BN [F-43m], C on B's site next to S on N's site, charge +1, C3v symmetry by DFT (r2SCAN) -> mean distance from C to 3 N neighbours (for the defect's C) 1.462 Å, net spin moment 1 μB